DFT results

At the ωB97M(2)//PBE0-D3(BJ) level, the gas-phase reaction GaMe2Ph → GaMe2 + Ph (remark: not checked against measurements) shows a bond-breaking enthalpy at 298 K of 373.1 kJ mol⁻¹.
At the CCSD(T)//PBE0-D3(BJ) level, the gas-phase reaction ZnH(OiPr) → ZnH + OiPr (remark: not checked against measurements) shows a bond-breaking enthalpy at 298 K of 396.4 kJ mol⁻¹.
According to ωB97M-V//PBE0-D3(BJ), the gas-phase reaction ZnCl(NCO) → ZnCl + NCO (remark: not checked against measurements) has a bond-breaking enthalpy at 298 K of 416.0 kJ mol⁻¹, a ΔG (298 K, 1 bar) of 372 kJ mol⁻¹, a ΔG (500 K, 1 bar) of 340 kJ mol⁻¹ and a ΔG (700 K, 1 bar) of 309 kJ mol⁻¹.
According to ωB97M-V//PBE0-D3(BJ), the gas-phase reaction B(SiH3)Cl2 → B(SiH3)Cl + Cl (remark: not checked against measurements) has a bond-breaking enthalpy at 298 K of 499.0 kJ mol⁻¹, a ΔG (298 K, 1 bar) of 461 kJ mol⁻¹, a ΔG (500 K, 1 bar) of 434 kJ mol⁻¹ and a ΔG (700 K, 1 bar) of 408 kJ mol⁻¹.
At the PBE0-D3(BJ) level, the gas-phase reaction TiCp(OMe)3 → Ti(OMe)3 + Cp (remark: not checked against measurements) shows a bond-breaking enthalpy at 298 K of 288.3 kJ mol⁻¹ and a reaction entropy at 298 K and 1 bar of 249 J/(mol K).
At the ωB97M-V//PBE0-D3(BJ) level, the gas-phase reaction GeF4(PH3) → GeF4 + PH3 (remark: not checked against measurements) shows a bond-breaking enthalpy at 298 K of 7.9 kJ mol⁻¹, a ΔG (298 K, 1 bar) of -28 kJ mol⁻¹, a ΔG (500 K, 1 bar) of -55 kJ mol⁻¹ and a ΔG (700 K, 1 bar) of -80 kJ mol⁻¹.
At the ωB97M(2)//PBE0-D3(BJ) level, the gas-phase reaction AlMe(OMe)2 → AlMe(OMe) + OMe (remark: not checked against measurements) shows a bond-breaking enthalpy at 298 K of 480.0 kJ mol⁻¹.
According to PBE0-D3(BJ), the gas-phase reaction Cu(iPrCp)2 → Cu(iPrCp) + iPrCp (remark: not checked against measurements; the functionals disagree widely) has a bond-breaking enthalpy at 298 K of 217.0 kJ mol⁻¹ and a reaction entropy at 298 K and 1 bar of 205 J/(mol K).
At the PBE0-D3(BJ) level, the gas-phase reaction InMe2(dmp) → InMe(dmp) + Me (dmp: 3-dimethylaminopropyl) (remark: not checked against measurements) shows a bond-breaking enthalpy at 298 K of 266.3 kJ mol⁻¹ and a reaction entropy at 298 K and 1 bar of 155 J/(mol K).
At the CCSD(T)//PBE0-D3(BJ) level, the gas-phase reaction Cu(nacnac)(PF3) → Cu(nacnac) + PF3 (nacnac: N,N'-dimethyl-2,4-pentanediiminato) shows a bond-breaking enthalpy at 298 K of 116.9 kJ mol⁻¹.
At the ωB97M-V//PBE0-D3(BJ) level, the gas-phase reaction SnMe3(CH2tBu) → SnMe3 + CH2tBu shows a bond-breaking enthalpy at 298 K of 283.7 kJ mol⁻¹, a ΔG (298 K, 1 bar) of 226 kJ mol⁻¹, a ΔG (500 K, 1 bar) of 185 kJ mol⁻¹ and a ΔG (700 K, 1 bar) of 145 kJ mol⁻¹.
According to PBE0-D3(BJ), the gas-phase reaction ZnH(NEt2) → ZnH + NEt2 (remark: not checked against measurements) has a bond-breaking enthalpy at 298 K of 283.4 kJ mol⁻¹ and a reaction entropy at 298 K and 1 bar of 164 J/(mol K).
According to ωB97M(2)//PBE0-D3(BJ), the gas-phase reaction AlMe3(AsH3) → AlMe3 + AsH3 (remark: this method missed its lab check) has a bond-breaking enthalpy at 298 K of 30.4 kJ mol⁻¹.
At the r2SCAN-D4//PBE0-D3(BJ) level, the gas-phase reaction CaF2 → CaF + F (remark: not checked against measurements) shows a bond-breaking enthalpy at 298 K of 586.4 kJ mol⁻¹.
According to ωB97M(2)//PBE0-D3(BJ), the gas-phase reaction Ru(C2H4)(CO)4 → Ru(CO)4 + C2H4 (remark: this method missed its lab check) has a bond-breaking enthalpy at 298 K of 136.8 kJ mol⁻¹.
At the ωB97M(2)//PBE0-D3(BJ) level, the gas-phase reaction Rh(acac)(chd) → Rh(acac) + chd (acac: acetylacetonato, chd: 1,3-cyclohexadiene) (remark: not checked against measurements; a ground state's spin is unsure) shows a bond-breaking enthalpy at 298 K of 341.3 kJ mol⁻¹.
According to ωB97M(2)//PBE0-D3(BJ), the gas-phase reaction YCp2(OMe) → YCp2 + OMe (remark: not checked against measurements) has a bond-breaking enthalpy at 298 K of 474.3 kJ mol⁻¹.
According to ωB97M-V//PBE0-D3(BJ), the gas-phase reaction AsMeCl2 → AsCl2 + Me has a bond-breaking enthalpy at 298 K of 262.9 kJ mol⁻¹, a ΔG (298 K, 1 bar) of 216 kJ mol⁻¹, a ΔG (500 K, 1 bar) of 184 kJ mol⁻¹ and a ΔG (700 K, 1 bar) of 153 kJ mol⁻¹.
According to ωB97M-V//PBE0-D3(BJ), the gas-phase reaction Ir(thd)(C2H4)2 → Ir(C2H4)2 + thd (thd: 2,2,6,6-tetramethyl-3,5-heptanedionato) (remark: not checked against measurements) has a bond-breaking enthalpy at 298 K of 369.4 kJ mol⁻¹, a ΔG (298 K, 1 bar) of 298 kJ mol⁻¹, a ΔG (500 K, 1 bar) of 248 kJ mol⁻¹ and a ΔG (700 K, 1 bar) of 198 kJ mol⁻¹.
At the ωB97M-V//PBE0-D3(BJ) level, the gas-phase reaction Li(OH) → Li + OH (remark: not checked against measurements) shows a bond-breaking enthalpy at 298 K of 430.8 kJ mol⁻¹, a ΔG (298 K, 1 bar) of 398 kJ mol⁻¹, a ΔG (500 K, 1 bar) of 375 kJ mol⁻¹ and a ΔG (700 K, 1 bar) of 352 kJ mol⁻¹.
At the PBE0-D3(BJ) level, the gas-phase reaction Cr(tfac)3 → Cr(tfac)2 + tfac (tfac: trifluoroacetylacetonato) (remark: not checked against measurements) shows a bond-breaking enthalpy at 298 K of 313.7 kJ mol⁻¹ and a reaction entropy at 298 K and 1 bar of 223 J/(mol K).
According to ωB97M(2)//PBE0-D3(BJ), the gas-phase reaction Hf(NMe2)3(OPh) → Hf(NMe2)3 + OPh (remark: not checked against measurements) has a bond-breaking enthalpy at 298 K of 452.8 kJ mol⁻¹.
According to ωB97M-V//PBE0-D3(BJ), the gas-phase reaction ZnCl(NC4H8) → ZnCl + NC4H8 (NC4H8: pyrrolidino) (remark: not checked against measurements; unsure, as CCSD(T) disagrees) has a bond-breaking enthalpy at 298 K of 270.4 kJ mol⁻¹, a ΔG (298 K, 1 bar) of 222 kJ mol⁻¹, a ΔG (500 K, 1 bar) of 187 kJ mol⁻¹ and a ΔG (700 K, 1 bar) of 151 kJ mol⁻¹.
According to ωB97M-V//PBE0-D3(BJ), the gas-phase reaction SnF4(SMe2) → SnF4 + Me2S (remark: not checked against measurements) has a bond-breaking enthalpy at 298 K of 94.0 kJ mol⁻¹, a ΔG (298 K, 1 bar) of 49 kJ mol⁻¹, a ΔG (500 K, 1 bar) of 17 kJ mol⁻¹ and a ΔG (700 K, 1 bar) of -14 kJ mol⁻¹.